Simulation summary

- a-InGaZnO<sub>4</sub> at a low density of 5.53 g/cm³, O atom (bonded to 1 In, 1 Ga and 1 Zn; to 1 In, 1 Ga and 2 Zn without the defect; 2.84 Å from the defect) at an O vacancy holding one H (charge +1; as H on metal; the missing O was bonded to 2 In and 1 Ga; nearest metals In at 2.0 Å, In at 2.2 Å, Ga at 2.9 Å, Ga at 3.1 Å and Zn at 3.2 Å): r²SCAN (remark: such values missed their lab check; a learned potential made the glass) quadrupole coupling C_Q of ¹⁷O 4.78 MHz, field-gradient asymmetry η 0.14